Calculated properties

With PET-OMat-S (machine-learned potential), we obtain for AgLaRu<sub>2</sub>Ge<sub>2</sub> in P4mm a lowest zone-centre optic mode frequency (negative when imaginary) of 64.86 cm⁻¹.